When the Te$_{\mathrm{Hf}}$ defect in 1T-HfSe$_2$ (doped with 25% tellurium) is calculated with r²SCAN+rVV10, the lattice parameter a is 3.820 angstrom, the lattice parameter c is 6.186 angstrom, the mean dopant-site bond length (CN = 6) is 2.758 angstrom and the relative variation of the volume per atom is 3.304 %.
When the Bi$_{\mathrm{Sc}}$ defect in rock-salt ScS (#225) (on 1 of 27 sublattice sites) is calculated with r2SCAN meta-GGA, the lattice parameter a is 5.268 angstrom and the relative variation of the volume per atom is 3.467 %.
We ran r²SCAN+rVV10 on SnS$_2$ (#166) and found that its lattice parameter a is 3.662 angstrom and its lattice parameter c is 53.67 angstrom. Experimentally, it has a = 3.64, c = 53 Å (rhombohedral R-3m).
When the Se$_{\mathrm{Te}}$ defect (site 1 of 4) in Cd$_4$ZnSTe$_4$ (#160) (on 1 of 16 sublattice sites) is calculated with r2SCAN meta-GGA, the lattice parameter a is 4.460 angstrom, the lattice parameter c is 54.82 angstrom, the mean dopant-site bond length (CN = 4) is 2.664 angstrom and the relative variation of the volume per atom is -1.016 %.
We ran r2SCAN meta-GGA on Al substituting for Ga in D03 Fe3Ga (Fm-3m) (1 in 8) and found that its lattice parameter a is 5.792 angstrom, its mean dopant-site bond length (CN = 8) is 2.510 angstrom and its relative variation of the volume per atom is -0.152 %.
When Zr3Ni4Ge4 (Immm) is calculated with r2SCAN meta-GGA, the lattice parameter a is 3.917 angstrom, the b-axis lattice constant is 6.499 angstrom, the lattice parameter c is 12.94 angstrom, the density is 8.056 g/cm³, the mean nearest-neighbor separation is 2.501 angstrom and the Zr–neighbour distance averaged over the 6 closest atoms is 2.811 angstrom.
When Cd$_4$Zn$_2$Se$_5$Te (#156) is calculated with HSE06 hybrid DFT, the lattice parameter a is 4.278 angstrom and the lattice parameter c is 21.22 angstrom.
When the Zr$_{\mathrm{Hf}}$ defect in Hf$_2$V$_3$Fe (#166) (on 1 of 8 sublattice sites) is calculated with r2SCAN meta-GGA, the lattice parameter a is 5.171 angstrom, the lattice parameter c is 12.00 angstrom, the mean dopant-site bond length (CN = 16) is 3.022 angstrom and the relative variation of the volume per atom is 0.298 %.
We ran r2SCAN meta-GGA on the Pb$_{\mathrm{Bi}}$ defect (site 2 of 2) in La$_4$Bi$_3$Te (#139) (doped with 6.67% lead) and found that its lattice parameter a is 6.621 angstrom, its lattice parameter c is 13.25 angstrom, its mean dopant-site bond length (CN = 6) is 3.273 angstrom and its relative variation of the volume per atom is 0.118 %.
We ran r2SCAN meta-GGA on Sr$_{14}$CaMg (#123) and found that its lattice parameter a is 8.548 angstrom and its lattice parameter c is 11.63 angstrom.
When the Sb$_{\mathrm{Ge}}$ defect (next to 2 Ge and 2 Sn) in Sn$_5$Ge$_5$Si$_2$ (#6) (on 1 of 10 sublattice sites) is calculated with r2SCAN meta-GGA, the lattice parameter a is 7.431 angstrom, the b-axis lattice constant is 4.317 angstrom, the lattice parameter c is 10.47 angstrom, the mean dopant-site bond length (CN = 4) is 2.799 angstrom and the relative variation of the volume per atom is 2.821 %.
When a sheet of HfZrTaSe$_6$ is calculated with r2SCAN meta-GGA, the lattice parameter a is 6.383 angstrom and the thickness excluding van der Waals radii is 3.178 angstrom.